When GeSc<sub>2</sub>SeTe<sub>3</sub> (R3m) is calculated with r²SCAN+rVV10, the mass density is 5.186 g/cc, the ⟨d<sub>NN</sub>⟩ is 2.778 Å, the a is 4.022 Å, the lattice parameter c is 42.81 Å and the mean Sc-site bond distance (CN = 6) is 2.875 Å. We ran r²SCAN on gadolinium pyrosilicate (Gd<sub>2</sub>Si<sub>2</sub>O<sub>7</sub>) (C2/m) (at 10 GPa) and found that its wavenumber of the lowest-lying optical phonon at the Brillouin zone centre (negative if imaginary) is 67.83 1/cm. When CuMgPtSb (F-43m) is calculated with N12, the V/N is 16.5 Å³/atom. When ScAgTe<sub>2</sub> (scandium silver telluride) (P3m1) is calculated with r²SCAN, the formation energy per atom is -0.91 eV atom⁻¹. When BaYZn<sub>2</sub>Ge<sub>2</sub> (barium yttrium zinc germanide) (P-3m1) (on the lattice of BaCaZn2Ge2) is calculated with r²SCAN, the intrinsic resistivity at 300 K is 107.0 micro-ohm cm. We ran SevenNet-l3i5 (machine-learned potential) on Al<sub>3</sub>Cu<sub>2</sub>NiZrY<sub>2</sub> (Amm2) (remark: without LO-TO splitting) and found that its highest optical phonon frequency at Γ is 308 1/cm. When BAlAs<sub>2</sub> (Pmm2) is calculated with PET-OMat-S+D3(BJ) (machine-learned potential) (remark: without LO-TO splitting), the highest optical phonon frequency at Γ is 636 1/cm. We ran PET-OMat-S+D3(BJ) (machine-learned potential) on hafnium diselenide (HfSe<sub>2</sub>) (R-3m) and found that its average κ<sub>L</sub> at 300 K is 7.049 W/(m·K), its lattice thermal conductivity perpendicular to the c axis at 300 K is 9.538 W/(m·K), its lattice thermal conductivity in the c direction at 300 K is 2.071 W/(m·K) and its lattice thermal conductivity (κ<sub>xx</sub> + κ<sub>yy</sub> + κ<sub>zz</sub>)/3 at 300 K with one isotope per element is 7.108 W/(m·K). We ran HSE06 on the V-Ru-Zn compound V<sub>2</sub>Ru<sub>3</sub>Zn (P4/mmm) (remark: without LO-TO splitting) and found that its highest optical phonon frequency at Γ is 364 1/cm. We ran LDA on SnSi<sub>3</sub> (tin silicide) (P-3m1) (on the lattice of GeSi3) (remark: without LO-TO splitting) and found that its highest optical phonon frequency at Γ is 539 1/cm. We ran HSE06 on the Pt-Cu compound PtCu<sub>5</sub> (P2/m) and found that its V/N is 12.5 Å³/atom. When SnSiGe<sub>2</sub> (P-4m2) is calculated with PET-OMAD-S (machine-learned potential), the V/N is 24.6 Å³/atom.